Simulation summary

tetragonal ordered MgSn₀.₅Si₀.₅P₂ (space group I4̄); r²SCAN; LTC in the direction of easiest heat flow at room temperature from the phonon Boltzmann equation at the r2SCAN level: 17.04 W m-1 K-1
tetragonal intermetallic MgV₄Ru₅ (space group P4/mmm); r²SCAN; enthalpy of formation: -0.34 eV per atom